Simulation summary

Task: estimate the PBEsol with a finer k-mesh on r²SCAN+rVV10 geometries result for a polar Pca2_1 Hf0.5Zr0.5O2(001) slab between the (111) faces of two platinum electrodes shorted together (8 cation planes thick, ordered alloy, fcc Pt strained to fit the film, abrupt single-domain model, polarization counted from cubic fluorite, polarized from bottom to top, with one O moved from the film's outermost layer into the electrode at the bottom interface, one per 53 Å², neutral cell) (remark: not checked against measurements; the electrode is strained by up to 5.7%; an electrode reconstructed; an unfinished lab check has two electrodes in the wrong order).
Answer: energy change on moving that oxygen atom into the electrode 3.12 eV